[DFT-r2SCAN] Sc2Ni3IrSn4 (space group #115): minimum nickel–tin bond distance d_min = 2.39 Å, minimum iridium–tin bond distance d_min = 2.58 Å, minimum scandium–tin bond distance d_min = 3.13 Å
[DFT-r2SCAN] HoAu3Al7 (space group #167): CIE L* = 81, CIE 1976 a* coordinate = 0.00, CIELAB b* = 0.00, chroma C* = 0.00
[r2SCAN+rVV10] NaTl3Pa2S6 (space group #12): mean atoms-in-molecules (AIM) basin volume for Na = 9.2 Å³, mean atoms-in-molecules (AIM) basin volume for Tl = 29.7 Å³, mean atoms-in-molecules (AIM) basin volume for Pa = 20.1 Å³, mean atoms-in-molecules (AIM) basin volume for S = 29.4 Å³
[DFT-r2SCAN] ZrCo2Ni4 (space group #139): C11 = 285 GPa, C12 = 177 GPa, C13 = 117 GPa, C33 = 359 GPa, C44 = 70.9 GPa, C66 = 87.6 GPa